Computed values

| formula | space group | method | Drude plasma frequency [eV] | root-mean-square Fermi velocity [×10⁵ m/s] | ρλ [×10⁻¹⁶ Ω m²] | lowest plasma frequency ωp [eV] | largest principal plasma frequency [eV] | ρ × λ (best axis) [×10⁻¹⁶ Ω m²] |
|---|---|---|---|---|---|---|---|---|
| Mo5Cr4 | I4/mmm | DFT-r2SCAN | 3.86 | 5.17 | 17.9 | 3.57 | 4.38 | 14.3 |
| Rh2VTe6 | C2/m, no. 12 | r²SCAN+rVV10 | 1.58 | 2.50 | 55.5 | 1.43 | 1.72 | 52.2 |
| Ba2CaAu4Ga3 | P-4m2, no. 115 | DFT-r2SCAN | 3.60 | 4.70 | 19.8 | 2.72 | 3.96 | 15.9 |
| CaNi4Ge | Cmmm, no. 65 | DFT-r2SCAN | 3.69 | 3.56 | 14.7 | 3.14 | 4.08 | 13.1 |
| YCu2Zn5 | Immm, no. 71 | DFT-r2SCAN | 6.45 | 8.12 | 9.99 | 5.58 | 6.96 | 8.77 |
| Sr3Cu2Si2 | C2/m, no. 12 | DFT-r2SCAN | 2.65 | 3.58 | 27.3 | 1.64 | 3.34 | 18.0 |
| La8RhIr4 | R-3m, no. 166 | DFT-r2SCAN | 2.79 | 3.67 | 25.1 | 2.55 | 2.91 | 23.8 |
| Ba4AuGa | C2/c, no. 15 | DFT-r2SCAN | 1.39 | 2.01 | 56.6 | 1.22 | 1.61 | 46.1 |
| NbCoRhIr | Pmmm, no. 47 | DFT-r2SCAN | 4.17 | 4.12 | 13.0 | 3.51 | 4.76 | 9.66 |
| La3Zn | Immm, no. 71 | DFT-r2SCAN | 3.63 | 3.89 | 15.6 | 3.57 | 3.68 | 15.1 |
| YRuGe | I4/mmm | DFT-r2SCAN | 2.74 | 3.95 | 27.4 | 1.62 | 3.16 | 21.4 |
| TiPdPtCu | I-4m2, no. 119 | DFT-r2SCAN | 4.36 | 4.87 | 13.3 | 3.52 | 5.68 | 7.85 |